First-principles data

At the r2SCAN+D3(BJ) level, NaMg$_{2}$InSe$_{2}$S$_{2}$ [Fmm2] (remark: doubtful: it includes the strain energy of another functional's geometry) shows an E$_{mix}$ (ref. NaMg$_{2}$InSe$_{4}$ and NaMg$_{2}$InS$_{4}$, both I$\bar{4}$2m) of 3.394 meV per atom.